Computed values

| crystal | symmetry | case | theory | remark | result |
|---|---|---|---|---|---|
| Pt3Ag5 (110) | P4/mmm | film 4.0 angstroms in thickness | r2SCAN meta-GGA | - | average distance from each atom to its closest neighbor 2.745 Å; extent of the slab's atomic coordinates along the surface normal 2.049 Å; min. internuclear distance 2.660 Å |
| InAlAsSb (100) | Pmn2_1 | film 15.1 angstroms in thickness | SG4 | - | conduction band minimum below the vacuum level 3.83 eV |
| InGa2As2Sb | Imm2 | (100) surface, 8.4 Å film | HLE17 | - | conduction band minimum below the vacuum level 4.67 eV |
| Cs2PbCl2Br2 (100) | I4/mmm | film 8.4 angstroms in thickness | r2SCAN meta-GGA | - | ionization potential (IP) 5.53 eV |
| HfTi2GeO8 | Pmm2 | substitutional N impurity at the O site (site 6 of 8), 1/32 substitution | DFT (PBEsol) | - | energy of substitution 4.69 eV |
| WMoAl2 (110) | P4mm | film 9.1 angstroms in thickness | r2SCAN meta-GGA | - | average distance from each atom to its closest neighbor 2.623 Å; extent of the slab's atomic coordinates along the surface normal 7.020 Å; min. internuclear distance 2.542 Å |
| ScAl2Si | P4/mmm | - | r2SCAN+SOC | - | near-Fermi-level density of states (DOS, window half-width ≈ 0.4 eV) 0.376 states/eV per atom |
| GaAl7P8 | P-42m | substitutional Si impurity at the Al site (site 2 of 4), 1/14 substitution | HSE06 hybrid DFT | doubtful: it includes the strain energy of another functional's geometry | energy of substitution 2.13 eV |